## rhombohedral Sc2SiGeTe6 in R3
HSE06+D3(BJ) results
lowest optical phonon frequency at Γ (imaginary shown as negative): 65.29 cm^-1

## monoclinic Zn2Sn2Bi3As in C2
DFT-r2SCAN results
transverse elastic wave velocity in the polycrystal: 1.777 km/s
elastic-constant Debye temperature TD: 185.8 K

## rhombohedral InAl3O6 in R-3
rSCAN results
calculated bandgap: 4.5 eV

## orthorhombic Ti2Rh4SiGe in Cmmm, biaxially strained by +0.75% in the (001) plane
optB88-vdW results
calculated bandgap: 0.0 eV